RbK2Mn2F7 (I4/mmm) / PBE (remark: not the ground state) / net spin moment: 0.83 μB per atom